Simulation summary

1. PbCl2-type barium fluoride: r²SCAN density ρ 5.455 g/cc, average nearest-neighbor distance 2.632 angstrom, unit cell dimension a 6.679 angstrom, lattice constant b 4.035 angstrom, cell length c 7.921 angstrom, Ba-site bond length averaged over the 7 nearest neighbours 2.673 angstrom; vs measured: density = 5.409 g/cm³ (orthorhombic)
2. Nb2Pd (P4/nmm): r²SCAN density ρ 9.512 g/cc, average nearest-neighbor distance 2.751 angstrom, unit cell dimension a 3.303 angstrom, cell length c 9.351 angstrom, Nb-site bond length averaged over the 8 nearest neighbours 2.829 angstrom